[HSE06] Cu5AuAs2 [I4/mmm] (remark: doubtful: it includes the strain energy of another functional's geometry): energy relative to the composition-weighted average of Cu₃As and Au₃As in their Pm3̄m forms = -6.989 meV/atom